DFT results

1. the aqueous cleavage of the Si-Si bond of SiH(OH)2-SiH3 (a cluster model of silicon) by NH2O⁻, 3 further explicit waters, etchant at 1 mol/L, associative path: ωB97M-V/SMD//B3LYP-D4 (remark: this method missed its lab check) G(product complex) − G(separated reactants) at 25 °C -127.5 kJ mol⁻¹
2. aqueous-phase Si-O bond-breaking reaction between the H<sub>2</sub>F<sub>3</sub>⁻ anion and Si(OH)F<sub>2</sub>-OH, 3 further explicit waters, etchant at 1 mol/L, associative path: ωB97M-V/SMD//B3LYP-D4 (remark: this method missed its lab check) G(product complex) − G(separated reactants) at 25 °C -62.3 kJ mol⁻¹
3. the aqueous cleavage of the Ti-N bond of Ti(OOH)(OH)2-NHTi(OH)3 (a cluster model of titanium nitride in peroxide) by H2O2 (keeping its O-O bond), 3 further explicit waters, etchant at 1 mol/L, a path on which the metal first binds the new group: ωB97M-V/SMD//B3LYP-D4 (remark: this method missed its lab check; includes the metal's uptake of water; the metal may hold too few waters; forms with a further bridge, which can be much lower, were left out) G(product complex) − G(separated reactants) at 25 °C -113.9 kJ mol⁻¹
4. H<sub>3</sub>PO<sub>4</sub>-assisted hydrolysis of the Si–N bond of SiF<sub>2</sub>-NH in the SiF<sub>2</sub>NH(SiH<sub>2</sub>NH) ring (a silicon nitride cluster model) in aqueous solution, 3 further explicit waters, etchant at 1 mol/L, associative path: LC-ωPBE-D3(BJ)/SMD//B3LYP-D4 (remark: this method missed its lab check) G(product complex) − G(separated reactants) at 25 °C -107.7 kJ mol⁻¹
5. the aqueous cleavage of the In-O bond of In(OH)2(H2O)-OSn(OH)3 (a cluster model of an oxide of In, Ga, Zn or Sn, such as IGZO or ITO) by HF2⁻, 3 further explicit waters, etchant at 1 mol/L, a path on which the metal first binds the new group: ωB97M-V/SMD//B3LYP-D4 (remark: this method missed its lab check; includes the metal's uptake of water; the metal may hold too few waters; forms with a further bridge, which can be much lower, were left out) G(product complex) − G(separated reactants) at 25 °C -118.5 kJ mol⁻¹
6. aqueous reaction Si(NH<sub>2</sub>)<sub>3</sub>-N(SiH<sub>3</sub>)<sub>2</sub> + NH<sub>2</sub>O⁻ (Si–N scission, SiN_x cluster model), 3 further explicit waters, etchant at 1 mol/L, associative path: ωB97M-V/SMD//B3LYP-D4 (remark: this method missed its lab check) G(product complex) − G(separated reactants) at 25 °C -17.7 kJ mol⁻¹
7. B–N bond cleavage in B(NH<sub>2</sub>)<sub>2</sub>–NHB(NH<sub>2</sub>)<sub>2</sub> (cluster model of BN) by aqueous HF, 3 further explicit waters, etchant at 1 mol/L, associative path: r2SCAN-D4/SMD//B3LYP-D4 (remark: this method missed its lab check) G(product complex) − G(separated reactants) at 25 °C -52.8 kJ mol⁻¹
8. the aqueous cleavage of the Si-Si bond of SiF3-SiF3 (a cluster model of silicon) by OH⁻, 3 further explicit waters, etchant at 1 mol/L, associative path: ωB97M-V/SMD//B3LYP-D4 (remark: this method missed its lab check) G(product complex) − G(separated reactants) at 25 °C -222.4 kJ mol⁻¹
9. reaction in which Br<sub>2</sub> in water oxidizes the zinc–sulfur bond of the ZnS model cluster Zn(OH)(H<sub>2</sub>O)<sub>2</sub>-SH, 3 further explicit waters, etchant at 1 mol/L, multistep oxidation: ωB97M-V/SMD//B3LYP-D4 (remark: this method missed its lab check; includes the metal's uptake of water; the metal may hold too few waters) G(product complex) − G(separated reactants) at 25 °C -126.3 kJ mol⁻¹
10. aqueous reaction Si(NH<sub>2</sub>)(OH)<sub>2</sub>-NHSiH<sub>3</sub> + H<sub>2</sub>PO<sub>4</sub>⁻ (Si–N scission, SiN_x cluster model), 3 further explicit waters, etchant at 1 mol/L, associative path: LC-ωPBE-D3(BJ)/SMD//B3LYP-D4 (remark: this method missed its lab check) G(product complex) − G(separated reactants) at 25 °C -25.0 kJ mol⁻¹
11. NH<sub>3</sub>-assisted hydrolysis of the Si–H bond in Si(OH)<sub>3</sub>-H in aqueous solution, 3 further explicit waters, etchant at 1 mol/L, associative path: ωB97M-V/SMD//B3LYP-D4 (remark: this method missed its lab check) G(product complex) − G(separated reactants) at 25 °C -59.1 kJ mol⁻¹
12. neutral In–P bond hydrolysis in InCl<sub>2</sub>(H<sub>2</sub>O)–PH<sub>2</sub> (InP cluster model) in water, 3 further explicit waters, in pure water, hydrolysis: ωB97M-V/C-PCM//B3LYP-D4 (remark: this method missed its lab check; includes the metal's uptake of water; the metal may hold too few waters) G(product complex) − G(separated reactants) at 25 °C 13.8 kJ mol⁻¹
13. aqueous-phase acidic hydrolysis of the silicon–nitrogen bond by H<sub>3</sub>O⁺ in silicon nitride modeled as the SiF<sub>3</sub>-NHSiH<sub>3</sub> cluster, 1 further explicit water, etchant at 1 mol/L, associative path: r2SCAN-D4/SMD//B3LYP-D4 (remark: this method missed its lab check; with so few waters the separated reactants lie too high, so the etchant seems too reactive) G(product complex) − G(separated reactants) at 25 °C -44.0 kJ mol⁻¹
14. H<sub>3</sub>PO<sub>4</sub>-mediated Si–O bond scission in the SiO<sub>2</sub> model cluster Si(OH)<sub>2</sub>F-OSi(OH)<sub>3</sub> in water, 4 further explicit waters, etchant at 1 mol/L, associative path: PBE0-D3(BJ)/SMD//B3LYP-D4 (remark: this method missed its lab check) G(product complex) − G(separated reactants) at 25 °C 21.9 kJ mol⁻¹
15. Si–Si bond breaking by HF attack on Si(OH)<sub>3</sub>-SiH<sub>2</sub>F in water (cluster model for Si), 3 further explicit waters, etchant at 1 mol/L, associative path: ωB97M-V/SMD//B3LYP-D4 (remark: this method missed its lab check) G(product complex) − G(separated reactants) at 25 °C -126.7 kJ mol⁻¹
16. H<sub>3</sub>PO<sub>4</sub>-mediated Si–O bond scission in the SiO<sub>2</sub> model cluster Si(OH)<sub>2</sub>F-OSiH<sub>3</sub> in water, no further explicit waters, etchant at 1 mol/L, associative path: PBE0-D3(BJ)/SMD//B3LYP-D4 (remark: this method missed its lab check) G(product complex) − G(separated reactants) at 25 °C 27.5 kJ mol⁻¹
17. reaction of aqueous NH<sub>2</sub>O⁻ with the SiH<sub>2</sub>(OH)–SbH<sub>2</sub> cluster (Sb-doped Si model) breaking the Si–Sb bond, 3 further explicit waters, etchant at 1 mol/L, associative path: ωB97M-V/SMD//B3LYP-D4 (remark: this method missed its lab check) G(product complex) − G(separated reactants) at 25 °C -84.2 kJ mol⁻¹
18. cleavage of the Si–N bond in the cluster model Si(OSiH<sub>3</sub>)(NH<sub>2</sub>)<sub>2</sub>–NHSiH<sub>3</sub> of silicon oxynitride by OH⁻ and N(CH<sub>3</sub>)<sub>4</sub>⁺ in water, 3 further explicit waters, etchant at 1 mol/L, its parts already together, associative path: PBE0-D3(BJ)/SMD//B3LYP-D4 (remark: this method missed its lab check) G(product complex) − G(separated reactants) at 25 °C -23.4 kJ mol⁻¹
19. SiGe etching by aqueous HF<sub>2</sub>⁻ plus NH<sub>4</sub>⁺ (cluster Si(OH)<sub>3</sub>-GeH<sub>3</sub>, Si-Ge bond broken), 3 further explicit waters, etchant at 1 mol/L, its parts already together, associative path: ωB97M-V/C-PCM//B3LYP-D4 (remark: this method missed its lab check) G(product complex) − G(separated reactants) at 25 °C -85.3 kJ mol⁻¹
20. Si–O bond cleavage in Si(OH)<sub>3</sub>-OSi(OH)<sub>3</sub> (SiO<sub>2</sub> cluster model) by two HF molecules in aqueous solution, 3 further explicit waters, etchant at 1 mol/L, its parts already together, associative path: r2SCAN-D4/SMD//B3LYP-D4 (remark: this method missed its lab check) G(product complex) − G(separated reactants) at 25 °C -0.8 kJ mol⁻¹
21. nucleophilic cleavage by F⁻ of the Si–N bond in the Si(OH)<sub>3</sub>-NHSiH<sub>3</sub> cluster model of Si3N4 in aqueous media, 6 further explicit waters, etchant at 1 mol/L, associative path: r2SCAN-D4/SMD//B3LYP-D4 (remark: this method missed its lab check) G(product complex) − G(separated reactants) at 25 °C -23.2 kJ mol⁻¹